We ran r2SCAN with HSE06 band edges on a sodium-on-calcium antisite (Na_Ca) in Ca3 Na2 O16 Si6 (P-1) (2i site at (0.47, 0.62, 0.62)) (remark: further charges may be stable) and found that its emission width at 300 K (electron capture at charge 0) is 0.81 eV.
When a complex of an interstitial hydrogen atom and a vacancy on the zinc sublattice (H_i–V_Zn) in sphalerite zinc telluride is calculated with HSE06 (remark: v_Zn–H_i(-3) is lower with its parts further apart; shallow levels aren't counted), the lowest stable charge is -3 e.
When the (001) surface of Ba2SiTe2Se2 (P21/m) (ending in Ba over Te, from the bulk band edges) is calculated with HSE06, the electron affinity is 1.86 eV.
When magnesium at the indium position (Mg_In) in calcium indium sulfide (CaIn2S4) (Cccm) is calculated with r2SCAN with HSE06 band edges (remark: further charges may be stable), the emission width at 300 K (electron capture at charge 0) is 0.50 eV.
We ran r²SCAN on the (211) surface of GdNi4P2 (P42/mnm) (ending in Ni over NiP) and found that its outer atoms move out from slab middle (Ni) is -0.27 Å.
We ran r²SCAN on FeB-type thorium monosilicide(101) surface (Th-terminated, with Th and Si beneath) and found that its work function is 2.68 eV.
When the (010) surface of TaSbO4 (Pnna) (ending in half a plane of Sb over O) is calculated with r²SCAN, the surface energy is 0.47 J/m2.
When a vacancy on the copper sublattice (V_Cu) in ordered Ba0.5Sr0.5CuSeF (P4mm) is calculated with r2SCAN with HSE06 band edges, the transition level above valence band (0/-1) is 0.10 eV and the transition level below conduction band (0/-1) is 2.43 eV.